First-principles data

## tetragonal GaNaFr$_2$Cl$_5$F (I4mm, no. 107), +5.4% shear deformation between [110] and [001]
r2SCAN results
remark: doubtful: two programs disagree under PBEsol
shortest distance from Na to its first shell of neighbours: 2.380 Å
longest distance from Na to its first shell of neighbours: 2.380 Å

## monoclinic Na$_2$YBiTe$_4$ (sodium yttrium bismuth telluride) (P2/m, no. 10)
r2SCAN results
shortest distance from Na to its first shell of neighbours: 3.238 Å
longest distance from Na to its first shell of neighbours: 3.278 Å